Calculated properties

Q: What does HSE06 give for O vacancy near the amorphous ZrO2/amorphous SiO2 interface (z = 5.7 Å into a-ZrO2 (z = 0 at interface 2), bonding neighbors: 3 Zr) (remark: one site in one model; the glass itself may hold the carrier; this method missed its lab check)?
A: The ε(-1/-2) − E_VBM, a-SiO2 is 5.33 eV and the (-1/-2) charge transition level below the CBM of amorphous SiO2 is 2.14 eV.